compound; case; theory; remark; result
the reaction H2* → 2 H* on Mo(110) precovered with 1.7 (Cp) per nm²; 1.75 nm² cell; harmonic transition-state theory on rev-vdW-DF2; this method missed its lab check on clean surfaces' barriers; "decadic logarithm of the forward rate coefficient in s⁻¹ at 200 °C 13.0; decadic logarithm of the forward rate coefficient in s⁻¹ at 300 °C 13.1; decadic logarithm of the forward rate coefficient in s⁻¹ at 400 °C 13.1; log10 of the reverse rate constant in s⁻¹ at 300 °C, per site at unit coverages 5.1; log10(sr) at 300 °C, with sr the reactive sticking coefficient without blocking by the layer 0.0"
the reaction SiH2SiH2* → 2 SiH2* on Mo/Si-terminated tetragonal MoSi2(110); -; harmonic transition-state theory on rev-vdW-DF2; this method missed its lab check on barriers; "decadic logarithm of the forward rate coefficient in s⁻¹ at 200 °C 8.2; decadic logarithm of the forward rate coefficient in s⁻¹ at 300 °C 9.0; decadic logarithm of the forward rate coefficient in s⁻¹ at 400 °C 9.6; log10 of the reverse rate constant in s⁻¹ at 300 °C, per site at unit coverages 6.9"
the reaction BO* → B* + O* on Al-terminated θ-CuAl2(001); -; harmonic transition-state theory on RPBE//rev-vdW-DF2; -; "decadic logarithm of the forward rate coefficient in s⁻¹ at 200 °C 4.5; decadic logarithm of the forward rate coefficient in s⁻¹ at 300 °C 5.9; decadic logarithm of the forward rate coefficient in s⁻¹ at 400 °C 6.9; log10 of the reverse rate constant in s⁻¹ at 300 °C, per site at unit coverages -0.3"
reaction Ir(MeCp)* → Ir(cyclo[C(CH2)CHCHCHCH])* + H* on Ir(111); -; harmonic transition-state theory on rev-vdW-DF2; "this method missed its lab check on barriers; the barrier may be too low, as DFT didn't follow the whole path"; "decadic logarithm of the forward rate coefficient in s⁻¹ at 200 °C 3.4; decadic logarithm of the forward rate coefficient in s⁻¹ at 300 °C 4.9; decadic logarithm of the forward rate coefficient in s⁻¹ at 400 °C 6.0; log10 of the reverse rate constant in s⁻¹ at 300 °C, per site at unit coverages 5.9"